Calculated properties

Task: estimate the one-shot HSE06 on r2SCAN+rVV10 orbitals and geometries result for a free-standing (011) film of 8 cation layers cut from polar orthorhombic (Pca21) Hf0.5Zr0.5O2 (polar axis c, Hf and Zr in alternate planes, with 4 H2O taken up on each face per 37 Å² cell) (remark: this method missed its lab check; some molecules are loosely bound and turn easily; sensitive to the arrangement of H; the k-mesh can miss a band edge).
Answer: bulk-referenced IP on the positive side of the polarization 5.67 eV and ionisation potential from the bulk valence band maximum at the negatively polarised face 7.55 eV

Q: What does r2SCAN+rVV10 give for an unsupported 8-cation-layer (110) slab cleaved from ferroelectric o-HfO₂ (Pca21) (c as the polar axis, lateral cell dimensions optimized, areas of the unrelaxed slab, no adsorbates) (remark: the same calculation in HSE06 missed its lab check; the k-mesh can miss a band edge)?
A: The bulk-referenced ionization potential (average of the two surfaces) is 6.31 eV.

Q: What does one-shot HSE06 on r2SCAN+rVV10 orbitals and geometries give for a free-standing (-101) film of 5 cation layers cut from monoclinic (P21/c) ZrO2 (bare) (remark: not checked against measurements; the k-mesh can miss a band edge)?
A: The two-surface average ionization energy (IE) is 7.42 eV, the electron affinity referenced to the mean vacuum level of the two surfaces is 2.00 eV and the calculated band gap (counting any surface states) is 5.43 eV.